wurtzite GaN (P63mc), In–Li complex (In_Ga–Li_Ga), charge -2, Cs symmetry, local vibrational mode: the highest of 9, mostly of atoms other than the defect's Li by DFT-r2SCAN (remark: may lie within the host's longitudinal optical band) => harmonic ¹⁴N → ¹⁵N isotope shift for an N atom 1.99 Å from the defect Li atom -10.6 cm⁻¹